Simulation summary

DFT (r2SCAN) gives FeNi5Al2 [Pbam] a formation energy of -0.40 eV/atom.

r2SCAN+U gives Mn3O(PO4)3 [P21/m] a formation energy of -2.16 eV/atom.

DFT (r2SCAN) gives MgAuF6 [#148] a formation energy of -2.06 eV/atom.

DFT (r2SCAN) predicts that HgHfF6 [R-3] has a formation energy of -3.11 eV/atom.

r2SCAN+rVV10 gives LaY2ScS6 [#146] a formation energy of -2.33 eV/atom.

r2SCAN+U predicts that Na3NpO4 [#69] has a formation energy of -2.53 eV/atom.

DFT (r2SCAN) predicts that YAgZn3 [#63] has a formation energy of -0.28 eV/atom.

DFT (r2SCAN) predicts that ZrTaOs [Imma] has a formation energy of -0.45 eV/atom.

DFT (r2SCAN) gives RhIr2Pt [#99] a formation energy of -0.01 eV/atom.

DFT (r2SCAN) gives Li2Cu3(SeO3)2(SeO4)2 [C2/c] a formation energy of -1.00 eV/atom.

DFT (r2SCAN) predicts that Ba3BiZr2O9 [#164] has a formation energy of -3.01 eV/atom.

DFT (r2SCAN) gives FrSiH3 [#62] a formation energy of -0.18 eV/atom.